{"compound": "CuCs2F6", "space_group": "I4/mmm, No. 139", "method": "HSE", "theoretical electronic band gap [eV]": 2.25}
{"compound": "Mn2SrAs2", "space_group": "I4/mmm, No. 139", "method": "r2SCAN+rVV10", "V/N [Å³ per atom]": 21.4}